- Sr$_2$AgAuO$_4$ (C2/m), +0.5% (100) biaxial strain: PBEsol+D3(BJ) computed band gap 0.7 eV